Computed values

perovskite-type YRh3B (Pm-3m) / r2SCAN / magnetisation μ0M 0.086 T / spin polarisation at the Fermi level 3 %
double perovskite La2CuIrO6 (P-1) / r2SCAN / magnetisation μ0M 0.19 T / spin polarisation at the Fermi level -100 %